DFT results

amorphous Ga-Zn oxide (Ga:Zn = 5:1), O atom (bonded to 2 Ga and 1 Zn at 1.82 to 2.06 Å), defect-free, quenched sample 3 by r²SCAN with semicore states (remark: such values missed their lab check; a learned potential made the glass) → ¹⁷O quadrupolar coupling constant C_Q 5.53 MHz